DFT-r2SCAN run on Sc3AlC4 (Immm, No. 71) finished: reflectance at 450 nm = 39 %, reflectance at 550 nm = 37 %, reflectance at 633 nm = 42 %, reflectance at 650 nm = 44 %